First-principles data

With HSE06 on r2SCAN geometries, we obtain for an O atom (bonded to 2 In and 1 Zn at 1.90 to 2.13 Å) in amorphous InGaZnO4 with a low mass density of 5.24 g cm⁻³ (sample 5, generated by quenching, no defect introduced) (remark: such values missed their lab check; a learned potential made the glass) a ¹⁷O quadrupolar coupling constant C_Q of 5.68 MHz. With r2SCAN+rVV10, we obtain for wurtzite-structure AlN containing 12.5 at.% beryllium and 12.5 at.% germanium relative to total cations (fully relaxed, single Al36Be6Ge6N48 SQS, single domain) a clamped-ion piezoelectric stress constant e33 of -0.49 C m⁻², an internal-relaxation part of the piezoelectric stress coefficient e33 of 1.76 C m⁻² and an elastic constant C33 without internal-strain relaxation of 485 GPa. Calculations on V(NEtMe)4 adsorbed on hydroxylated α-Al2O3(0001), with 15.3 bridging OH per nm² (undissociated, 0.73 molecules/nm²) with RPBE-D3//r2SCAN+rVV10 (remark: not checked against measurements) yield an E_ads (negative for stable adsorption) of -1.07 eV. With r²SCAN, we obtain for cubic SiC (3C, F-43m) doped with 7.6×10²⁰ cm⁻³ Bi (1.56% of the C sites) (neutral dopants in a periodic supercell, undoped r2SCAN lattice parameters, without SOC) (remark: not checked against measurements; the valence band edge is ill-defined) an energy shift upon doping of the lowest component of the split valence band maximum of -0.160 eV, a share of the valence-band-edge spectral weight in the lowest split level of 70 %, a shift of the second-lowest VBM sublevel (doped − undoped) of 0.549 eV and a weight of the second-lowest split VBM level in the spectral function of 25 %. Calculations on CF2O adsorbed on the Co(0001) surface with optB88-vdW//rev-vdW-DF2 (remark: the same calculation in rev-vdW-DF2 missed its lab check on binding energies) yield a harmonic Gibbs free energy of adsorption at 10 Pa and 200 °C of 0.68 eV, a harmonic Gibbs free energy of adsorption at 10 Pa and 300 °C of 0.94 eV and a harmonic Gibbs free energy of adsorption at 10 Pa and 400 °C of 1.19 eV. With r2SCAN (VASP), we obtain for Fe solute atom at an Ga lattice site, coherent TB on (111), in GaAs (space group #216) (rotation-type twin, total supercell charge 0) a Q_Bader(Fe), site nearest the fault plane of 0.8 e, a closest iron–arsenic contact at the position nearest the plane of the fault of 2.428 Å, an off-site shift Δr(Fe) at the site closest to the fault of 0.01 Å, a QTAIM charge of Fe at a site remote from the fault of 0.8 e, a minimum Fe–As distance far from the fault plane of 2.427 Å and a Fe off-site displacement (far from the fault plane) of 0.00 Å. With ωB97X-D3(BJ), we obtain for gaseous AsH(NH2)⁻ (singlet, anion of: amidohydridoarsenic) a centre-to-ligand As–H distance of 1.552 Å, an internuclear separation R(As–N) of 1.937 Å and a H–As–N valence angle of 98 degrees. Calculations on LiIrAl2 (space group #225) (r2SCAN-relaxed structure) with r2SCAN + SOC + Boltzmann transport with a constant mean free path (remark: not checked against measurements) yield a three-axis average of the transverse orbital MR at a field-mean free path product of 100 T nm of 0.26 %, a three-axis average of the transverse orbital MR at a field-mean free path product of 1000 T nm of 14 %, a longitudinal orbital magnetoresistance Δρ/ρ at Bℓ = 100 T nm, averaged over three axes of 0.20 % and a longitudinal orbital magnetoresistance Δρ/ρ at Bℓ = 1000 T nm, averaged over three axes of 9.9 %. With harmonic transition-state theory on RPBE//rev-vdW-DF2, we obtain for the reaction W(CH3)2* + O* → W(CH2)(CH3)* + OH* on W(110) a log10 of the forward reaction rate per site in s⁻¹ at unit coverages and 200 °C of -1.1, a log10 of the forward reaction rate per site in s⁻¹ at unit coverages and 300 °C of 1.3, a log10 of the forward reaction rate per site in s⁻¹ at unit coverages and 400 °C of 3.1 and a log10 of the reverse rate constant in s⁻¹ at 300 °C, per site at unit coverages of 12.1. Calculations on an unsupported (100) film with a thickness of 2.99 nm, made of Al (space group #225) (15-atomic-layer film with current flowing along [011] at 300 K) with r²SCAN (remark: not checked against measurements) yield a ballistic-limit G/W of 48.8 G₀/nm, a Sharvin conductance per unit area of 1.26 ×10¹⁵ S/m², a ballistic conductance per unit area normalised by its bulk value of 0.920 and a ratio of electrical conductivity to that of the bulk for a common constant relaxation time of 0.870. Calculations on C14 LaOs2 (r2SCAN-relaxed structure) with r2SCAN + Boltzmann transport with a constant mean free path (remark: this method missed its lab check; a component's sign depends on the scattering that is assumed; the bands' parts of the mean Hall coefficient nearly cancel, so unequal scattering could change even its sign) yield an ordinary RH at 295 K (H ∥ a, low-field limit, negative if electron-like) of -0.135 ×10⁻¹⁰ m³/C, a low-field ordinary Hall coefficient RH at 295 K for B ∥ c of -0.902 ×10⁻¹⁰ m³/C and a direction-averaged ordinary low-field Hall coefficient RH at 295 K (negative for electrons) of -0.391 ×10⁻¹⁰ m³/C. With ωB97X-D3(BJ), we obtain for gaseous SeF2 (name: selenium difluoride) a harmonic vibrational frequency of mode 1 of 3 (ascending order) of 270 cm^-1, a harmonic vibrational frequency of mode 2 of 3 (ascending order) of 697 cm^-1 and a harmonic vibrational frequency of mode 3 of 3 (ascending order) of 730 cm^-1. Calculations on an O atom (bonded to 3 Ga; 2.70 Å from the defect) at interstitial H (charge +1; as a hydroxyl; nearest metals Ga at 2.3 Å, Ga at 2.6 Å, Ga at 2.6 Å, Ga at 2.7 Å and Ga at 2.9 Å) in In-Ga-O in the amorphous phase (In:Ga at. ratio 1:5) with LAK on r2SCAN geometries (remark: such values missed their lab check; a learned potential made the glass) yield a ¹⁷O quadrupolar coupling constant C_Q of 4.87 MHz. With r2SCAN+rVV10, we obtain for Ga(NMe2)3 adsorbed on fluorinated bixbyite In2O3(111), with 10.1 F per nm² (coverage 0.56 per nm², intact) (remark: not checked against measurements; the gap nearly closes, so it's sensitive to the cell and method; one of several forms of this termination; counts from the monomer, though the vapour can be largely dimers; a bond of the surface opens) an E_ads (negative for stable adsorption) of -3.54 eV. With r2SCAN+rVV10, we obtain for a 180° domain wall on the (010) plane of Pca2_1 Zr0.875Ce0.125O2 (tetragonal pattern in antiphase across the wall, in-register polar layers, local Pbca (space group 61) arrangement, 168-site random-alloy model, one configuration only) an a-axis length of the single-domain crystal of 5.305 Å, a lattice constant b (of a single domain) of 5.114 Å and a c-axis lattice parameter (single domain) of 5.139 Å. With r²SCAN, we obtain for an O atom (bonded to 1 In, 1 Ga and 1 Zn; 2.94 Å from the defect) at interstitial H (charge -1; as H on metal; nearest metals Ga at 1.6 Å, Ga at 2.4 Å, Zn at 2.4 Å, Ga at 2.8 Å and Zn at 2.9 Å) in In-Ga-Zn oxide (amorphous, 1:3:2 metal atomic ratio) (remark: such values missed their lab check; a learned potential made the glass; usually not the lowest form at this charge; includes a lasting rearrangement of the glass) a ¹⁷O quadrupolar coupling constant C_Q of 5.32 MHz and an EFG asymmetry parameter η of 0.48. With CCSD(T)//ωB97X-D3(BJ), we obtain for the gas-phase dissociative ionization e⁻ + VO(NH2)3 → V(NH2)3⁺ + O + 2 e⁻ (remark: not checked against measurements; some of this molecule's thresholds have a large triples correction) a thermochemical threshold at 0 K of 13.51 eV. Calculations on the gas-phase dissociative electron attachment e⁻ + TaO(OMe) → TaO + OCH3⁻ with r2SCAN-D4//ωB97X-D3(BJ) (remark: not checked against measurements) yield a thermochemical threshold at 0 K of 3.25 eV. Calculations on the reaction AlBr* + H* → Al* + HBr* on Al-terminated γ-TiAl(110) with harmonic transition-state theory on r2SCAN+rVV10//rev-vdW-DF2 (remark: the same calculation in rev-vdW-DF2 missed its lab check on barriers; the energy of spin polarization is rev-vdW-DF2's; only an estimate, as no saddle converged; the slab's lower magnetic state isn't used) yield a log10 of the forward reaction rate per site in s⁻¹ at unit coverages and 200 °C of -15.9, a log10 of the forward reaction rate per site in s⁻¹ at unit coverages and 300 °C of -10.7, a log10 of the forward reaction rate per site in s⁻¹ at unit coverages and 400 °C of -7.0 and a log10 of the reverse rate constant in s⁻¹ at 300 °C, per site at unit coverages of 12.2. With LAK + Boltzmann transport with a constant mean free path, we obtain for Y3Rh2Si3 (space group #63) (structure optimized with r2SCAN, axes chosen so that c > b > a) (remark: the same calculation in r2SCAN missed its lab check; the mean Hall coefficient's sign depends on the scattering that is assumed) an ordinary RH at 295 K (H ∥ a, low-field limit, negative if electron-like) of -7.32 ×10⁻¹⁰ m³/C, an ordinary Hall effect (OHE) coefficient in a weak b-axis magnetic field at 295 K (negative for electrons) of -2.98 ×10⁻¹⁰ m³/C, a low-field ordinary Hall coefficient RH at 295 K for B ∥ c of 0.439 ×10⁻¹⁰ m³/C and a direction-averaged ordinary low-field Hall coefficient RH at 295 K (negative for electrons) of -3.29 ×10⁻¹⁰ m³/C. Calculations on the point defect Fe_C in 4H-SiC (4H, Fe_C(k), q = 0, relaxed to an off-site Fe_i–V_C-like geometry, n_def = 1×10²⁰ cm⁻³, orientational average) with HSE06 (partly with r2SCAN force constants) + T-matrix and Boltzmann transport (remark: the same calculation in r2SCAN missed its lab check; from a small supercell, whose images affect the defect strongly) yield a relative lowering of the 300 K lattice thermal conductivity of 65 % and an additional thermal resistivity at room temperature of 4.0 m K/kW. With transition-state theory on rev-vdW-DF2//r2SCAN+rVV10, we obtain for the reaction Mo(PhEt)2 → C16H19Mo* + H* (by C-H scission; Mo(PhEt)2 = bis(ethylbenzene)molybdenum) at a full inhibitor layer of acetylacetone (enol) (bound by Hacac → C5H7O2* + ½ H2; 3.3 per nm²) on bare molybdenum(110) (at a gas pressure of 10 Pa, in a 1.54 nm² simulation cell) (remark: not checked against measurements; with estimated vibrations) a log10 of the surface reaction rate constant relative to the adsorbed state, k in s⁻¹, T = 250 °C of -7.4. Calculations on an inhibitor layer of hexafluoroacetylacetone (enol) (bound by Hhfac + OH* → C5HO2F6* + H2O) on amorphous SiO2 with 4.1 OH per nm² (1.45 nm² cell) with HSE06-D3(BJ)//r2SCAN+rVV10 (remark: r2SCAN+rVV10 missed its lab check on layers' densities and losses; one patch of a glass that a learned potential made; the full layer is unfavourable at 200 °C and 100 Pa; the slab has a lower form; this layer may not form) yield a full-layer coverage, until sites run out or further molecules gain over 0.5 eV less than the first of 2.1 molecules per nm². Calculations on the reaction Al(Me-amd)(CH3)* → Al(CH3)* + Me-amd* on Cu(111) (Me-amd: N,N'-dimethylacetamidinate) with harmonic transition-state theory on rev-vdW-DF2 (remark: this method missed its lab check on barriers) yield a log10(k1/s⁻¹), forward step, T = 200 °C of 0.4, a log10(k1/s⁻¹), forward step, T = 300 °C of 2.3, a log10(k1/s⁻¹), forward step, T = 400 °C of 3.7 and a log10 of the reverse rate constant in s⁻¹ at 300 °C, per site at unit coverages of 10.5.